Simulation summary

| Formula | Space group | System | Theory | Remark | Result |
|---|---|---|---|---|---|
| Cu5In | P-62m | (10-10) surface, 7.9 Å film | HSE06 | doubtful: it includes the strain energy of another functional's geometry | E_surf 1.42 J/m² |
| La₂PtGa | P2₁/m | (010) face, 13.0 Å film | SG4 | - | calculated band gap 0.00 eV |
| Zr5C3Sn2 | P-1 | neutral Zr vacancy (site 3 of 3), 30-atom cell, from the pure elements | r2SCAN | - | formation enthalpy 4.97 eV |
| SrCuIn3 | I4mm | Fe substituting for Cu, 1 in 5 | HSE06 | doubtful | net spin magnetization integrated over the cell 3.267 μB |
| VMo₇ | R3̄m | - | r2SCAN+SOC | - | density of states N(E) averaged over approximately E_F ± 0.4 eV 0.523 states/eV per atom |
| Ba2CN2I2 | C2/m | neutral C-on-I antisite, 28-atom cell | r2SCAN | - | calculated maximum bandgap in the neighbourhood of the Fermi energy 2.689 eV; calculated energy of the lowest unoccupied state relative to the highest occupied state 2.689 eV |
| Ta2WMo5 | Fmmm | - | TM | - | calculated band gap 0.00 eV |
| SrPo | Fm3̄m | (001) face, 10.1 Å film | PBEsol | - | E_vac − E_CBM 2.71 eV |
| Ti₂RuNiSb₂ | I4̄2d | (110) face, 10.6 Å film | HISS | - | calculated minimum vertical band gap 0.823 eV |
| LaRhNiSnAs | P4/nmm | (100) surface, 8.6 Å film | HSEsol | - | calculated band gap 0.00 eV |
| Pt₄Sn | I4/m | (100) face, 9.4 Å film | r2SCAN+SOC | - | workfunction 5.06 eV |
| Co3Pd | I4/mmm | - | PBEsol | - | density of states N(E) averaged over approximately E_F ± 0.4 eV 1.061 states/eV per atom; spin polarization ratio near the Fermi energy -68.71 %; Voigt–Reuss–Hill shear modulus 100.3 GPa; Young's modulus (Voigt–Reuss–Hill average) 261.9 GPa; elastic constant C11 297.3 GPa; elastic constant C12 195.3 GPa |